Calculated properties

(110) zircon-type ScPO$_4$ surface, 9.4 Å film by DFT (PBE) => surface energy γ 0.75 J/m²
(11$\bar{2}$0) ordered Ta$_{0.5}$Nb$_{0.5}$C surface [P$\bar{6}$m2, #187], 3.7 Å film by r2SCAN meta-GGA => surface energy γ 2.28 J/m²